We ran hybrid DFT (HSE06) on a nearest-neighbor Ti_Si–Be_Si pair in 4H-carborundum in No. 186 (4H polytype, charge -1, spin 1/2, on the hexagonal site of Si and the quasi-cubic site of Si, about C1 symmetry, nucleus: Si with 4 C at 1.86 to 1.90 Å, 1.86 Å from the atom with the most spin, the highest in isotropic coupling's size of 3 such) and found that its atomic spin population (Voronoi partitioning) is 0.005 electrons, its net s-electron spin within the atom's projector augmented-wave sphere is -0.003 electrons, its l = 1 component of the spin population in the atom's PAW sphere is -0.005 electrons and its Nd↑ − Nd↓ in the atom's PAW sphere is 0.010 electrons.
When a C atom (bonded to H, 2 C and Mg; one of 2 alike) of intact adsorbed MgCp2 on bare anatase TiO2(101) (coverage 0.86 per nm²) is calculated with PBEsol ΔSCF on r2SCAN+rVV10 geometries (remark: its lab check passed, but had no case like this; partly dissociated, with a bond stretched by over 18%), the C 1s core-level binding energy (CLBE, from the surface's pre-adsorption vacuum level, aligned to one measured peak) is 288.90 eV.
When the reaction Si-O + CH3OH → Si-OCH3 + H-O of one molecule with one Si-O bond in amorphous SiOCN with 11% H (modelled as Si40O40N18C10H14) (at one 1.64 Å bond picked as typical, with the attacked Si bonded to 2 O and 2 C, and the leaving O to 2 Si at an angle of 120° to the bond, at the transition state) is calculated with r2SCAN+rVV10 (remark: the glass is a bond-switching model; other bonds change too; the attacked bond doesn't fully break), the q_Bader(attacked Si) is 2.95 e, the QTAIM charge of the leaving O atom is -1.55 e, the Bader effective charge of the O atom originating from the molecule is -1.36 e and the Bader charge of the transferred hydrogen is 0.68 e.
We ran DD-PBE0 on r2SCAN+rVV10 geometries on perovskite CaTiO3 with 2 Sr for Ca and 2 Zr for Ti in 8 formula units (one quasi-random cell, stress-free, space group Cc) (remark: not checked against measurements) and found that its computed band gap is 4.37 eV.
When the transition state of the gas-phase abstraction Pt(acac)2 + NH2 → Pt(CH3C(O)CHC(CH2)O)(acac) + NH3 (doublet path; acac: acetylacetonate) is calculated with ωB97X-D3(BJ), the distance between the C and H atoms of the bond being broken is 1.29 Å, the Mayer bond order of the breaking C–H bond is 0.59, the bond-forming N···H distance is 1.30 Å and the Mayer bond order of the incipient N···H bond is 0.48.
We ran PBEsol on r2SCAN+rVV10 geometries on a short-circuited Pt(111)/Hf0.5Zr0.5O2(111)/Pt(111) capacitor with the film in the ferroelectric Pca2_1 phase (6 cation planes thick, ordered alloy, fcc Pt strained to fit the film, abrupt single-domain model, polarization counted from cubic fluorite, with 1/2 O removed for each outermost cation at its top interface) (remark: not checked against measurements; an electrode reconstructed; such voltages were far off in lab checks, mostly with the wrong sign) and found that its built-in potential Vbi (n-type Schottky barrier at the top electrode minus that at the bottom, at D = 0) is -0.21 V.
When the reaction Cu(Me-amd)* → Cu* + Me-amd* on Al-terminated θ-CuAl2(001) precovered with 6.2 C2H5 per nm² (1.46 nm² cell, Me-amd: N,N'-dimethylacetamidinate) is calculated with RPBE//rev-vdW-DF2 (remark: the surface itself rearranges; the layer rearranges into a higher form than its reference, and a lower one may exist; the layer has a lower arrangement that the search missed; the barrier may be far too high, as the path may not begin at the reactant's lowest pose; the saddle has no imaginary mode on a rigid slab; the reactant is unbound in this method, so this means little), the activation energy (Ea) relative to the adsorbed reactant state is 0.49 eV.
When strontium-doped ZrO2, antipolar orthorhombic phase (Pbca), 6.25% of cation sites doped, 3.12% of oxygen sites vacant as compensation (coherent with the (001) plane of the polar phase at -2% biaxial strain, in its own most stable orientation, one SQS supercell (Zr30Sr2O62)) is calculated with DFT (PBEsol) (remark: not checked against measurements), the minimum pseudocubic lattice parameter is 4.955 Å, the intermediate pseudo-cubic cell parameter is 5.173 Å and the largest pseudocubic lattice parameter is 5.276 Å.